First-principles data

[PBE+D3(BJ)] CdSnPSb (R3m): volume = 29.7 Å³ per atom